* orthorhombic ZnSiN2 (Pna21), (100) surface, 10.5 Å film: PET-OMat-S (machine-learned potential) surface energy 1.85 J/m²
* tetragonal RuCoSi2 (No. 123), (110) face, 8.1 Å slab: vdW-DF-cx work function φ 4.74 eV